Simulation summary

Compound	Symmetry	Functional	Result
CsTb₂Ag₃Te₅	Cmcm	r2SCAN+rVV10	effective mass of holes in the a direction 0.18 m0; hole effective mass along c 0.60 m0; hole eff. mass (b direction) 1.4 m0
Bi₄O₄ICl₃	P4mm	r2SCAN+rVV10	ab-plane hole mass 0.50 m0
Cs2MnAuS4	Amm2	r2SCAN+rVV10	effective mass of holes in the a direction 2.3 m0; hole eff. mass (b direction) 2.8 m0
V₃O₅	P1̄	r2SCAN+U	m*h (17° off [110]) 2.7 m0; hole effective mass at 9 degrees from the direction perpendicular to the ab plane 4.3 m0; m*h (13° off [11̄0]) 5.5 m0